When B2GeNiO6 (#148) is calculated with HSE06, the calculated direct gap Eg^dir is 5.84 eV.

When CuRh4Sc3 (#166) is calculated with r2SCAN, the occupation n_3d per Sc atom is 1.8, the band center ε_3d − EF of occupied Sc states is -2.55 eV, the occupation n_4d per Rh atom is 8.5, the band center ε_4d − EF of occupied Rh states is -2.43 eV, the occupation n_3d per Cu atom is 9.7 and the band center ε_3d − EF of occupied Cu states is -2.27 eV.

We ran r2SCAN on GaLa2Zn (#123) and found that its V/N is 27 Å³ per atom.

We ran r2SCAN on CaYRhGe2 (C2/m) and found that its principal EFG component Vzz at the Ca site is -1.79 ×10²¹ V/m², its (Vxx − Vyy)/Vzz at the Ca site is 0.53, its absolute value of eQV_zz/h at the calcium nucleus is 1.77 MHz, its highest-frequency Ca NQR line is 0.367 MHz, its principal EFG component Vzz at the Y site is -3.19 ×10²¹ V/m² and its (Vxx − Vyy)/Vzz at the Y site is 0.69.

We ran r2SCAN on CV3Zn3 (#227) and found that its real part of the dielectric function at 633 nm is 0.90 and its imaginary part of the dielectric function at 633 nm is 17.

We ran r2SCAN on FeMn2Si (#216) and found that its wavelength of the reflectance dip is 460 nm and its reflectivity at the dip wavelength is 49 %.

We ran HSE06 on CeCl6Hg2In3 (#12) and found that its calculated E_gap is 0.0 eV.

We ran r2SCAN on CaCo2Ge2 (#139) and found that its total magnetic moment per atom is 0.0 μB per atom.